bare Ru(0001) surface relative to amorphous HfO2 with 6.7 OH nm⁻², initial uptake of bis(ethylcyclopentadienyl)ruthenium after the inhibitor butanal (100 Pa; a full layer wherever it stays), precursor partial pressure 10 Pa
functional: transition-state theory on rev-vdW-DF2//r2SCAN+rVV10 (no better than guessing on published processes)
remark: this method missed its lab check on sticking probabilities; first steps on ideal surfaces, not a film's selectivity; one patch of a glass that a learned potential made; this approach missed its lab check on selectivity; uptake on HfO2 is rough; uptake on Ru(0001) is rough
log10 of the uptake rate on Ru(0001) over that on HfO2 (150 °C): 2.6
log10 of the uptake rate on Ru(0001) over that on HfO2 (250 °C): 1.7
log10 of the uptake rate on Ru(0001) over that on HfO2 (350 °C): 1.5